We ran r²SCAN on cleavage fracture on a (111) plane decorated with Y_Al substitutional defects in Al in No. 225 (1 Y per 4 primitive in-plane unit cells (planar density 3.63 × 10¹⁴ cm⁻²), electrically neutral cell, fracture plane between layers 2.30 Å apart, Y inside the crystal before fracture) (remark: estimated from the stress that remains) and found that its expansion normal to the sheet is 0.37 Å.